{"formula": "InGaZnO₄ quenched into the amorphous state at 270 K ps⁻¹", "case": "Zn atom (bonded to 5 O; to 4 O without the defect; 3.71 Å from the defect) at interstitial H (charge +1; as a hydroxyl; nearest metals Ga at 2.5 Å, In at 2.7 Å, Zn at 3.0 Å, In at 3.2 Å and Ga at 3.6 Å)", "xc": "r²SCAN", "remark": "such values missed their lab check; a learned potential made the glass", "⁶⁷Zn quadrupole coupling constant (C_Q) [MHz]": 23.5, "quadrupole asymmetry parameter η": 0.73}
{"formula": "amorphous In-Zn-O with In:Zn = 1:3", "case": "Zn atom (bonded to 4 O; 3.06 Å from the defect) at interstitial H (charge -1; as H on metal; nearest metals Zn at 1.6 Å, Zn at 1.7 Å, In at 2.7 Å, Zn at 2.7 Å and In at 2.8 Å)", "xc": "HSE06 on r2SCAN geometries", "remark": "such values missed their lab check; a learned potential made the glass; usually not the lowest form at this charge", "⁶⁷Zn quadrupole coupling constant (C_Q) [MHz]": 13.4}
{"formula": "amorphous phase of In-Ga-Zn-O with 1:3:6 cation stoichiometry", "case": "Zn atom (bonded to 4 O; 2.23 Å from the defect) at an O vacancy (charge +2; the missing O was bonded to 2 In, 1 Ga and 1 Zn; nearest metals In at 2.0 Å, Zn at 2.2 Å, Ga at 2.3 Å, In at 2.7 Å and Zn at 3.3 Å)", "xc": "LAK on r2SCAN geometries", "remark": "such values missed their lab check; a learned potential made the glass; includes a lasting rearrangement of the glass", "⁶⁷Zn quadrupole coupling constant (C_Q) [MHz]": 24.0}
{"formula": "amorphous In-Ga-Zn oxide (In:Ga:Zn = 4:2:3)", "case": "Zn atom (bonded to 4 O at 1.87 to 2.03 Å), defect-free, quenched sample 3", "xc": "LAK on r2SCAN geometries", "remark": "such values missed their lab check; a learned potential made the glass", "⁶⁷Zn quadrupole coupling constant (C_Q) [MHz]": -17.4}
{"formula": "amorphous phase of In-Ga-Zn-O with 1:1:2 cation stoichiometry", "case": "Zn atom (bonded to 5 O; 3.35 Å from the defect) at an O vacancy holding one H (charge +1; as H on metal; the missing O was bonded to 2 Ga and 1 Zn; nearest metals Ga at 1.8 Å, Ga at 2.1 Å, Ga at 3.2 Å, Zn at 3.4 Å and Zn at 3.4 Å)", "xc": "r²SCAN", "remark": "such values missed their lab check; a learned potential made the glass; includes a lasting rearrangement of the glass", "⁶⁷Zn quadrupole coupling constant (C_Q) [MHz]": -21.7, "quadrupole asymmetry parameter η": 0.22}
{"formula": "amorphous phase of In-Ga-Zn-O with 1:1:4 cation stoichiometry", "case": "Zn atom (bonded to 4 O; 3.86 Å from the defect) at an O vacancy holding one H (charge +1; as H on metal; the missing O was bonded to 4 Zn; nearest metals Zn at 2.0 Å, Zn at 2.0 Å, Zn at 2.0 Å, Zn at 3.0 Å and Zn at 3.4 Å)", "xc": "HSE06 on r2SCAN geometries", "remark": "such values missed their lab check; a learned potential made the glass; the sign means little, as η is near 1", "⁶⁷Zn quadrupole coupling constant (C_Q) [MHz]": -17.4}
{"formula": "amorphous In-Ga-Zn oxide (In:Ga:Zn = 1:3:2)", "case": "Zn atom (bonded to 4 O at 1.93 to 2.00 Å), defect-free, quenched sample 7", "xc": "r²SCAN", "remark": "such values missed their lab check; a learned potential made the glass", "⁶⁷Zn quadrupole coupling constant (C_Q) [MHz]": 14.9, "quadrupole asymmetry parameter η": 0.74}
{"formula": "amorphous In-Ga-Zn oxide (In:Ga:Zn = 2:1:1)", "case": "Zn atom (bonded to 5 O; 2.59 Å from the defect) at interstitial H (charge -1; as a hydroxyl; nearest metals Ga at 2.4 Å, Zn at 2.6 Å, Ga at 2.6 Å, Ga at 2.6 Å and In at 2.9 Å)", "xc": "r²SCAN", "remark": "such values missed their lab check; a learned potential made the glass; the structure isn't a minimum in HSE06; metals trap two of the electrons, and in HSE06 such forms are almost never as stable as charge +1; includes a lasting rearrangement of the glass", "⁶⁷Zn quadrupole coupling constant (C_Q) [MHz]": -25.5, "quadrupole asymmetry parameter η": 0.63}